| crystal | space group | method | result |
|---|---|---|---|
| orthorhombic GaPt2Y2 | Immm | r²SCAN | mean Bader basin volume (Y) 15.5 Å³; mean Bader basin volume (Pt) 26.4 Å³; mean Bader basin volume (Ga) 19.4 Å³ |
| monoclinic C15H13F | Cc | r2SCAN+rVV10 | mean Bader basin volume (C) 10.9 Å³; mean Bader basin volume (H) 6.7 Å³; mean Bader basin volume (F) 14.6 Å³ |
| monoclinic Bi3CeS6 | P21/m | r2SCAN+rVV10 | mean Bader basin volume (Ce) 19.9 Å³; mean Bader basin volume (Bi) 22.6 Å³; mean Bader basin volume (S) 28.3 Å³ |
| tetragonal In2ZrSc | P4/mmm | r²SCAN | mean Bader basin volume (Sc) 13.9 Å³; mean Bader basin volume (Zr) 18.6 Å³; mean Bader basin volume (In) 27.9 Å³ |
| orthorhombic FeSmSb3 | Pbcm | r²SCAN | mean Bader basin volume (Sm) 19.8 Å³; mean Bader basin volume (Fe) 13.3 Å³; mean Bader basin volume (Sb) 29.5 Å³ |
| rhombohedral Zn4Ti3 | R-3 | r²SCAN | mean Bader basin volume (Ti) 12.0 Å³; mean Bader basin volume (Zn) 17.4 Å³ |
| monoclinic CuN4O10 | P21/m | r2SCAN+U+rVV10 | mean Bader basin volume (Cu) 9.6 Å³; mean Bader basin volume (N) 6.7 Å³; mean Bader basin volume (O) 13.5 Å³ |
| orthorhombic ZnRb3Br6 | Cmc21 | r2SCAN+rVV10 | mean Bader basin volume (Rb) 29.2 Å³; mean Bader basin volume (Zn) 13.2 Å³; mean Bader basin volume (Br) 42.1 Å³ |
| La3Au8In3 | Immm | r²SCAN | mean Bader basin volume (La) 22.3 Å³; mean Bader basin volume (Au) 24.1 Å³; mean Bader basin volume (In) 20.4 Å³ |
| triclinic C28H28CuN14 | P-1 | r2SCAN+rVV10 | mean Bader basin volume (Cu) 9.6 Å³; mean Bader basin volume (C) 10.3 Å³; mean Bader basin volume (N) 13.4 Å³; mean Bader basin volume (H) 5.9 Å³ |
| orthorhombic strontium zinc oxysulfide | Pnma | r²SCAN | mean Bader basin volume (Sr) 18.3 Å³; mean Bader basin volume (Zn) 12.6 Å³; mean Bader basin volume (O) 16.2 Å³; mean Bader basin volume (S) 30.9 Å³ |
| Hf2Co2Zn3 | C2/m | r²SCAN | mean Bader basin volume (Hf) 14.6 Å³; mean Bader basin volume (Co) 15.5 Å³; mean Bader basin volume (Zn) 15.1 Å³ |
| hexagonal Al2FeHf6 | P-62m | r²SCAN | mean Bader basin volume (Hf) 18.1 Å³; mean Bader basin volume (Fe) 20.6 Å³; mean Bader basin volume (Al) 23.1 Å³ |
| monoclinic Cu3ZnP4O14 | P21/c | r2SCAN+U | mean Bader basin volume (Cu) 9.4 Å³; mean Bader basin volume (Zn) 12.3 Å³; mean Bader basin volume (P) 2.8 Å³; mean Bader basin volume (O) 13.8 Å³ |
| La2Y2In | R-3m | r²SCAN | mean Bader basin volume (La) 30.6 Å³; mean Bader basin volume (Y) 30.4 Å³; mean Bader basin volume (In) 44.9 Å³ |
| trigonal Y2LaTe3 | P-3m1 | r2SCAN+rVV10 | mean Bader basin volume (La) 24.9 Å³; mean Bader basin volume (Y) 17.3 Å³; mean Bader basin volume (Te) 41.1 Å³ |
| monoclinic Al4Ag2Ba3 | C2/m | r²SCAN | mean Bader basin volume (Ba) 31.2 Å³; mean Bader basin volume (Ag) 33.4 Å³; mean Bader basin volume (Al) 27.5 Å³ |
| tetragonal CuRuZr2 | P4/mmm | r²SCAN | mean Bader basin volume (Zr) 14.3 Å³; mean Bader basin volume (Ru) 23.1 Å³; mean Bader basin volume (Cu) 17.6 Å³ |
| orthorhombic Sn4OS3 | Pmn21 | r2SCAN+rVV10 | mean Bader basin volume (Sn) 24.2 Å³; mean Bader basin volume (O) 14.7 Å³; mean Bader basin volume (S) 29.2 Å³ |
| SrCa3Sn12 | P4/mmm | r²SCAN | mean Bader basin volume (Sr) 18.6 Å³; mean Bader basin volume (Ca) 14.5 Å³; mean Bader basin volume (Sn) 30.9 Å³ |
| tetragonal Ga7Ba2Ge | P-4m2 | r²SCAN | mean Bader basin volume (Ba) 26.1 Å³; mean Bader basin volume (Ga) 21.3 Å³; mean Bader basin volume (Ge) 23.7 Å³ |
| monoclinic ordered Cu3Ga0.5Al1.5 | P21/m | r²SCAN | mean Bader basin volume (Cu) 14.5 Å³; mean Bader basin volume (Ga) 14.1 Å³; mean Bader basin volume (Al) 8.4 Å³ |
| tetragonal Mg3Sb | I4/mmm | r²SCAN | mean Bader basin volume (Mg) 13.3 Å³; mean Bader basin volume (Sb) 50.8 Å³ |
| monoclinic Mg3BaGeN4 | Cm | r²SCAN | mean Bader basin volume (Ba) 22.3 Å³; mean Bader basin volume (Mg) 5.4 Å³; mean Bader basin volume (Ge) 10.0 Å³; mean Bader basin volume (N) 18.6 Å³ |
| monoclinic CuHf4Si4 | C2/m | r²SCAN | mean Bader basin volume (Hf) 14.6 Å³; mean Bader basin volume (Cu) 14.2 Å³; mean Bader basin volume (Si) 18.6 Å³ |
| Ba14SrIr | Imm2 | r²SCAN | mean Bader basin volume (Ba) 60.6 Å³; mean Bader basin volume (Sr) 71.7 Å³; mean Bader basin volume (Ir) 47.5 Å³ |
| Y6NiTe5 | C2/m | r2SCAN+rVV10 | mean Bader basin volume (Y) 17.2 Å³; mean Bader basin volume (Ni) 33.3 Å³; mean Bader basin volume (Te) 41.2 Å³ |
| K3BiPu2Se6 | C2/m | r2SCAN+rVV10 | mean Bader basin volume (K) 21.5 Å³; mean Bader basin volume (Bi) 24.0 Å³; mean Bader basin volume (Pu) 21.9 Å³; mean Bader basin volume (Se) 38.0 Å³ |
| orthorhombic TiAlSr2S5 | Cmc21 | r²SCAN | mean Bader basin volume (Sr) 18.3 Å³; mean Bader basin volume (Al) 5.1 Å³; mean Bader basin volume (Ti) 10.4 Å³; mean Bader basin volume (S) 29.7 Å³ |
| BaSc2(SeO3)4 | P-1 | r²SCAN | mean Bader basin volume (Ba) 25.8 Å³; mean Bader basin volume (Sc) 8.4 Å³; mean Bader basin volume (Se) 16.2 Å³; mean Bader basin volume (O) 16.1 Å³ |
| orthorhombic Fe3MnP2 | Pmc21 | r²SCAN | mean Bader basin volume (Mn) 9.8 Å³; mean Bader basin volume (Fe) 10.1 Å³; mean Bader basin volume (P) 14.0 Å³ |
| triclinic C36H26Cl2N2O8 | P-1 | r2SCAN+rVV10 | mean Bader basin volume (C) 9.7 Å³; mean Bader basin volume (H) 5.3 Å³; mean Bader basin volume (O) 17.6 Å³; mean Bader basin volume (N) 13.2 Å³; mean Bader basin volume (Cl) 29.6 Å³ |